Simulation summary

Calculations on ScPd4Au3 (I4/mmm) with r²SCAN yield a ρλ along the worst axis of 25.3 ×10⁻¹⁶ Ω m². With r²SCAN, we obtain for TiCaN₂ (Pmmn, no. 59) a m_h* (∥ b) of 0.49 m₀, a hole effective mass along the a axis of 0.54 m₀ and an effective mass of holes in the c direction of 1.5 m₀.